{"formula": "Sr2BiFeO6", "sg": "P21/c", "xc": "r²SCAN", "atomic volume [Å³/atom]": 13.2}
{"formula": "PdNiO3", "sg": "R-3", "xc": "r2SCAN+rVV10", "formation energy from the elements [eV per atom]": -0.85}
{"formula": "Mn2Rb3Cl7", "sg": "I4/mmm", "xc": "r2SCAN+rVV10", "calculated density [g/cm^3]": 3.15, "energy relative to competing phases [meV per atom]": -2, "atomisation energy per atom [eV per atom]": 3.59, "lab value": "density = 3.01 g/cm³ (Sr3Ti2O7 type, immersion)"}
{"formula": "Mg2SrN2", "sg": "P-3m1", "xc": "HSEsol", "net magnetic moment μ [Bohr magnetons per atom]": 0.00}